Computed values

reaction Ru(cod)(CO)3(g) + 10 H2(g) → Ru(s) + 3 CO(g) + 8 CH4(g), cod: 1,5-cyclooctadiene; CCSD(T) with measured sublimation enthalpies; reaction enthalpy at 298 K: -5.80 eV
reaction 1/2 [RhCl(CO)2]2(g) + 1/6 B2H6(g) → Rh(s) + 1/3 BCl3(g) + 2 CO(g) + 1/2 H2(g); CCSD(T) with measured sublimation enthalpies; reaction enthalpy at 298 K: 0.39 eV